gaseous SnMe2(vinyl), name: dimethyl(vinyl)tin | ωB97X-D3(BJ) | Hirshfeld partial charge on tin: 0.37 e | net charge on each methyl ligand from Hirshfeld population analysis: -0.12 e | Hirshfeld charge of the vinyl ligand: -0.14 e | Hirshfeld atomic spin population of tin: 0.72 | Hirshfeld spin population per CH3 ligand: 0.09 | Hirshfeld-integrated spin density ρs on the ethenyl group: 0.10
neutral V atom interacting with a neutral Cd atom in vacuum, lowest electronic state found, classical scattering, repulsive part of the potential, vs. center-of-mass energy | scalar-relativistic LDA (remark: not checked against measurements) | cross section for momentum transfer at an energy of 100 eV: 4.24 Å² | cross section for momentum transfer at an energy of 300 eV: 2.57 Å² | cross section for momentum transfer at an energy of 1000 eV: 1.39 Å² | cross section for momentum transfer at an energy of 3000 eV: 0.727 Å²